| Crystal | Space group | System | Functional | Result |
|---|---|---|---|---|
| Mg2La2Ag2Si3Ge | C2 | - | HISS | volume 20.6 Å³ per atom |
| HfZrN2O | I4mm | at 9 GPa | r2SCAN | lowest optical phonon at the zone centre (negative if imaginary) 129.6 cm⁻¹ |